When Sr2HfPtO6 (Fm-3m, no. 225) (pressure: 2.5 GPa) is calculated with HSE06, the calculated Eg^dir is 3.806 eV and the median energy of optical excitations is 9.251 eV.